DFT results

FeCoMn2 (F-43m) by DFT (PBE) → mean density of states in a window of roughly ±0.2 eV centred on EF 1.022 states/eV per atom, ⟨vF⟩ 1.838 10⁵ m/s, spin polarization near EF 66.55 %, largest atomic spin magnetic moment 2.583 μ_B
TiNiSi4 (R-3m) by DFT (PBE) → mean density of states in a window of roughly ±0.2 eV centred on EF 0.361 states/eV per atom
B2 CoFe by DFT (LDA) → mean density of states in a window of roughly ±0.2 eV centred on EF 0.896 states/eV per atom, ⟨vF⟩ 3.245 10⁵ m/s, spin polarization near EF -62.98 %, largest atomic spin magnetic moment 2.676 μ_B [experiment: ordered moment = 2.9 μB (for Fe)]
MoSi2-type AlAu2(001) slab, 17.5 Å slab by DFT (PBEsol) (remark: doubtful) → mean density of states in a window of roughly ±0.2 eV centred on EF 0.252 states/eV per atom
W3Ge2Si4, (100) thin film, thickness ≈ 12 Å, indexed as {112} in the underlying tetragonal cell, Ta substituted for the outermost Si by DFT (LDA) → mean density of states in a window of roughly ±0.2 eV centred on EF 0.385 states/eV per atom
Nb2C (P-3m1), (11-20) surface, 6.3 Å film by DFT (PBE) → mean density of states in a window of roughly ±0.2 eV centred on EF 0.880 states/eV per atom
FeCo2, (001) thin film, approximately 8 Å in thickness, {0001}-oriented in the parent hexagonal frame, manganese in place of the outermost iron by DFT (PBEsol) → mean density of states in a window of roughly ±0.2 eV centred on EF 1.118 states/eV per atom, spin polarization near EF -36.37 %, largest atomic spin magnetic moment 3.053 μ_B
Nb5V2(100) slab (C2/m), 13.9 Å slab by DFT (r2SCAN) → mean density of states in a window of roughly ±0.2 eV centred on EF 1.235 states/eV per atom
WGeSi(001) slab (Cmcm), 9.2 Å slab by PW91 → mean density of states in a window of roughly ±0.2 eV centred on EF 0.577 states/eV per atom
CaPd2As2, (100) thin film, slab thickness of about 9 Å, surface indexed in the ordered cell by WC (remark: doubtful) → mean density of states in a window of roughly ±0.2 eV centred on EF 0.439 states/eV per atom
Hf2NiCu(010) slab (Amm2), 9.7 Å slab by optB88-vdW → mean density of states in a window of roughly ±0.2 eV centred on EF 0.953 states/eV per atom
Rh, (111) film, about 11 Å thick, with Au for the outermost Rh by SCAN → mean density of states in a window of roughly ±0.2 eV centred on EF 1.031 states/eV per atom
PtSeTe(11-20) slab (P3m1), 7.8 Å slab by DFT (PBE) → mean density of states in a window of roughly ±0.2 eV centred on EF 0.682 states/eV per atom
TiNbRu4Al2 (R-3m) by DFT (PBEsol) → mean density of states in a window of roughly ±0.2 eV centred on EF 0.551 states/eV per atom
YB4 (P4/mbm), (100) surface, 10.5 Å film by DFT (r2SCAN) → mean density of states in a window of roughly ±0.2 eV centred on EF 0.219 states/eV per atom
rutile IrO2(100) slab, 4.5 Å slab by DFT (PBEsol) → mean density of states in a window of roughly ±0.2 eV centred on EF 0.958 states/eV per atom